Crystal  Case  Theory  Remark  Result
Al vacancy near the Si3N4/Al0.25Ga0.75N interface, polar faces of Al0.25Ga0.75N  1.4-Å depth in Al0.25Ga0.75N relative to interface 2, (000-1) (N-polar) Al0.25Ga0.75N face adjoining Si3N4, bonded to 4 N atoms  HSE  one site in one model; includes a wider rearrangement of the stack; not converged with the cell's size; a broken-symmetry spin state; this method missed its lab check  effective correlation energy U (charge -1) 0.18 eV
a Ga vacancy near the interface of SiO2 on the polar faces of GaN  3.3 Å into the GaN from interface 1, the Ga face, (0001), of GaN against SiO2, at a site bonded to 4 N  HSE  one site in one model; not converged with the cell's size; this method missed its lab check  effective correlation energy U (charge -1) 0.56 eV; effective correlation energy U (charge -2) 0.53 eV
Hf-on-Si substitutional center near the interface of SiO2 with the polar basal planes of 4H-SiC  2.5 Å into the amorphous SiO2 from interface 2, the C face, (000-1), of 4H-SiC against SiO2, at a site bonded to 1 C + 3 O  TASK  one site in one model; includes a wider rearrangement of the stack; its rebonding leaves an atom further out short of a bond; the same calculation in HSE06 missed its lab check  effective correlation energy U (charge +1) 1.56 eV; effective correlation energy U (charge 0) -0.68 eV; effective correlation energy U (charge -1) 1.64 eV
Al vacancy in the interfacial region of pseudomorphic Al0.25Ga0.75N on GaN(0001)  Al0.25Ga0.75N side, 1.6 Å from interface 1, adjacent GaN (0001) with Ga polarity, 4 N bonded site  HSE  one site in one model; the defect moves or rebonds away from this site; a broken-symmetry spin state; this method missed its lab check  effective correlation energy U (charge +2) 0.02 eV; effective correlation energy U (charge +1) -0.25 eV
near-interface oxygen vacancy in the Al2O3/In-terminated InP(001) stack  0.7 Å into the amorphous Al2O3 from interface 2, the lower cation-terminated (001) face of InP against Al2O3, at a site bonded to 2 Al + 1 In  r²SCAN  one site in one model; a lower structure may be missing; the same calculation in HSE06 missed its lab check  effective correlation energy U (charge +1) -0.12 eV
a Ge vacancy near the interface of GeO2 on Ge(001)  5.1 Å into the Ge from interface 1, at a site bonded to 4 Ge  HISS  one site in one model; a nearby site is lower; a lower state of another sort isn't counted; not converged with the cell's size; the same calculation in HSE06 missed its lab check  effective correlation energy U (charge -3) 0.29 eV
N on O's site in amorphous InGaZnO4 (cooled at 270 K/ps)  at an O site originally bonded to Ga at 1.87 Å, Ga at 1.92 Å, In at 2.18 Å, Zn at 2.22 Å  HSE  a learned potential made the glass; not checked against measurements, and a related check on crystals missed; a single hole may be bound too weakly; one site in one model; may include the glass's own relaxation; includes a lasting rearrangement of the glass  effective correlation energy U -0.41 eV
a W vacancy near the interface of amorphous HfO2 on monolayer WSe2  3.2 Å into the monolayer WSe2 from interface 2, at a site bonded to 6 Se  HISS  one site in one model; the carrier is trapped on other atoms nearby; the same calculation in HSE06 missed its lab check  effective correlation energy U (charge 0) 0.30 eV
Al at the Si site near the SiO2-on-Al0.25Ga0.75N polar-face interfaces  amorphous SiO2 on Al0.25Ga0.75N(000-1) (N face), interface no. 2, 5.7 Å from the interface into the SiO2, site with 4 O nearest neighbours  HISS  one site in one model; the same calculation in HSE06 missed its lab check  effective correlation energy U (charge 0) -0.01 eV
germanium vacancy (V_Ge) in the vicinity of the Ge(001)-HfO2 interface  1.8 Å inside the Ge from Ge/HfO2 interface 1 (top (001) face of Ge), site with 4 bonds to Ge  HSE  one site in one model; includes a wider rearrangement of the stack; not converged with the cell's size; this method missed its lab check  effective correlation energy U (charge 0) -1.96 eV; effective correlation energy U (charge -1) 0.30 eV; effective correlation energy U (charge -2) 1.73 eV; effective correlation energy U (charge -3) -0.89 eV
single O vacancy in the near-interface region of an amorphous SiO2/(-201)-oriented β-Ga2O3 structure  1.2 Å into the β-Ga2O3 from interface 2, at a site bonded to 3 Ga + 1 Si  HISS  one site in one model; not converged with the cell's size; the same calculation in HSE06 missed its lab check  effective correlation energy U (charge +1) -0.96 eV
nitrogen on the oxygen site near the interface of a-Al2O3 on a-InGaZn4O7  site in the amorphous InGaZn4O7 film, 6.4 Å off interface 1, bonds to 1 gallium, 1 indium and 2 zinc  r²SCAN  one site in one model; includes a wider rearrangement of the stack; the same calculation in HSE06 missed its lab check  effective correlation energy U (charge +1) 0.24 eV; effective correlation energy U (charge 0) -0.57 eV
O interstitial near the amorphous HfO2/amorphous In2O3 interface  3.0 Å deep in the a-HfO2 layer measured from interface 2, with bonds to 3 Hf and 1 O when charged 0, and to 3 Hf when charged -2  TASK  one site in one model; the same calculation in HSE06 missed its lab check  effective correlation energy U (charge -1) -0.41 eV
an In vacancy near the interface of Al2O3 on As-terminated In0.5Ga0.5As(001)  2.3 Å into the In0.5Ga0.5As from interface 2, the lower As-terminated (001) face of In0.5Ga0.5As against Al2O3, at a site bonded to 4 As  HSE  one site in one model; the defect moves or rebonds away from this site; includes a wider rearrangement of the stack; this method missed its lab check  effective correlation energy U (charge -1) -0.43 eV; effective correlation energy U (charge -2) 0.82 eV
O-site N dopant in amorphous InGaZnO (In/Ga/Zn = 1/4/1)  3-fold O site, pre-defect bonds to Ga of 1.85/1.91/2.01 Å  HSE  a learned potential made the glass; not checked against measurements, and a related check on crystals missed; a single hole may be bound too weakly; one site in one model; includes a lasting rearrangement of the glass  effective correlation energy U -0.89 eV
O at an interstitial site near the interface between (001)-oriented bixbyite In2O3 and an amorphous Al2O3 overlayer  0.0 Å into the amorphous Al2O3 from interface 2, bonded to 1 Al + 1 In + 1 O at charge +2, bonded to 4 In at charge -2  HISS  one site in one model; the defect moves or rebonds away from this site; its depth differs with its charge; the same calculation in HSE06 missed its lab check  effective correlation energy U (charge 0) 2.30 eV; effective correlation energy U (charge -1) -1.15 eV
H_i near the interfaces of Hf0.5Zr0.5O2 with a SiO2 interlayer on Si(001)  0.6 Å on the SiO2 side of interface 2, the first interface of SiO2 with Hf0.5Zr0.5O2, bonds to 1 O (q = +1), to 1 Hf (q = -1)  TASK  one site in one model; the H stays a proton, with its electrons on the stack's own atoms; its depth differs with its charge; the same calculation in HSE06 missed its lab check  effective correlation energy U (charge 0) -2.31 eV
interstitial hydrogen close to the interface of Al2O3 with the (0001) face of 4H-SiC  depth 5.1 Å into 4H-SiC measured from interface 2, the (000-1) C face of 4H-SiC facing Al2O3, 1 C and 1 Si bonding partners at charge +1, 3 Si at charge -1  HISS  one site in one model; the same calculation in HSE06 missed its lab check  effective correlation energy U (charge 0) -1.02 eV
C interstitial defect near the interface between SiO2 and the underlying Si3N4  1.3 Å into the amorphous SiO2 from interface 2, bonded to 1 N + 1 O + 1 Si at charge +2, bonded to 1 O + 2 Si at charge -2  HISS  one site in one model; the defect moves or rebonds away from this site; the same calculation in HSE06 missed its lab check  effective correlation energy U (charge -1) 1.31 eV
interstitial H near the interface of HfO2/SiO2 on Si0.75Ge0.25(001) strained to Si  0.1 Å into the Si0.75Ge0.25 from interface 1, the upper (001) face of Si0.75Ge0.25 against SiO2, bonded to 1 Ge + 1 Si at charge +1, bonded to 1 Si at charge -1  r²SCAN  one site in one model; the same calculation in HSE06 missed its lab check  effective correlation energy U (charge 0) 0.22 eV
As vacancy in the interfacial region of pseudomorphic In0.5Ga0.5As on InP(001)  distance into In0.5Ga0.5As from interface 1: 3.7 Å, first coordination shell of 2 Ga and 2 In  TASK  one site in one model; the defect moves or rebonds away from this site; not converged with the cell's size; the same calculation in HSE06 missed its lab check  effective correlation energy U (charge -2) -0.23 eV
interstitial H atom near the interface of a Si3N4 layer on Si(001)  1.5 Å from interface 2 in a-Si3N4, bonded to 1 N for q = +1 and to 1 Si for q = -1  HISS  one site in one model; the H stays a proton, with its electrons on the stack's own atoms; its depth differs with its charge; the same calculation in HSE06 missed its lab check  effective correlation energy U (charge 0) -1.50 eV
interstitial O near the interface of amorphous HfO2 on amorphous InGaZnO4  0.0 Å into the amorphous HfO2 from interface 1, bonded to 2 O at charge +2, bonded to 1 Ga + 1 Hf + 1 Zn at charge -2  r²SCAN  one site in one model; includes a wider rearrangement of the stack; the defect moves or rebonds away from this site; the same calculation in HSE06 missed its lab check  effective correlation energy U (charge 0) 1.66 eV
O vacancy near the a-Al2O3/ZnO(11-20) interface  distance into ZnO from interface 2: 0.6 Å, first coordination shell of 1 Al and 3 Zn  TASK  one site in one model; the same calculation in HSE06 missed its lab check  effective correlation energy U (charge +1) -0.70 eV
indium on the silicon site near the interface of a-SiO2 on a-InGaZnO4  a-SiO2 side, 2.1 Å from interface 1, site with 4 O nearest neighbors  HISS  one site in one model; includes a wider rearrangement of the stack; involves a charge at which the stack's own anions bond to each other; not converged with the cell's size; its depth differs with its charge; the same calculation in HSE06 missed its lab check  effective correlation energy U (charge 0) 0.14 eV
near-interfacial H_i defect in the a-HfO2/single-layer MoS2 heterostructure  0.4 Å into monolayer MoS2 from interface 2, bonded to 1 O in charge state +1 and to 1 S in charge state -1  r2SCAN+rVV10  one site in one model; the same calculation in HSE06 missed its lab check  effective correlation energy U (charge 0) -2.37 eV
indium on the hafnium site near the interface of a-HfO2 on a-InGa3Zn2O8  a-HfO2 side, 0.6 Å from interface 2, site with 6 O nearest neighbors  HISS  one site in one model; includes a wider rearrangement of the stack; involves a charge at which the stack's own anions bond to each other; not converged with the cell's size; the same calculation in HSE06 missed its lab check  effective correlation energy U (charge 0) -1.59 eV
As vacancy in the interfacial region of pseudomorphic In0.5Al0.5As on In0.5Ga0.5As(001)  distance into In0.5Ga0.5As from interface 2: 9.5 Å, first coordination shell of 2 Ga and 2 In  TASK  one site in one model; not converged with the cell's size; the same calculation in HSE06 missed its lab check  effective correlation energy U (charge 0) 0.00 eV; effective correlation energy U (charge -1) 0.42 eV
O vacancy near the interface between monoclinic HfO2(001) and amorphous SiO2, HfO2 on top  site 0.8 Å inside monoclinic HfO2, counted from interface 2, coordinated to 2 Hf  r²SCAN  one site in one model; a lower state of another sort isn't counted; the same calculation in HSE06 missed its lab check  effective correlation energy U (charge +1) 0.62 eV
vacant In site near the interface of HfO2 with In-terminated InAs(001)  in the InAs slab, 1.0 Å away from its lower cation-terminated (001) boundary with HfO2 (interface no. 2), bonded neighbours 2 As and 2 O  HSE  one site in one model; the defect moves or rebonds away from this site; includes a wider rearrangement of the stack; this method missed its lab check  effective correlation energy U (charge -1) 1.09 eV; effective correlation energy U (charge -2) -1.22 eV
interstitial O near the orthorhombic Hf0.5Zr0.5O2(100)/amorphous SiO2 interface  0.4 Å into the orthorhombic Hf0.5Zr0.5O2 from interface 2, bonded to 1 Hf + 1 Si + 1 Zr at charge +2, bonded to 1 Hf + 1 Si + 1 Zr at charge -2  r²SCAN  one site in one model; its rebonding leaves an atom further out short of a bond; the defect moves or rebonds away from this site; its depth differs with its charge; the same calculation in HSE06 missed its lab check  effective correlation energy U (charge +1) 0.33 eV
O vacancy near the interface of HfO2/SiO2 on Si(001) (model 2)  in amorphous HfO2, 4.6 Å away from interface 3, which is the second interface between SiO2 and HfO2, with 3 bonds to Hf  r²SCAN  one site in one model; not converged with the cell's size; a lower structure may be missing; the same calculation in HSE06 missed its lab check  effective correlation energy U (charge +1) -0.32 eV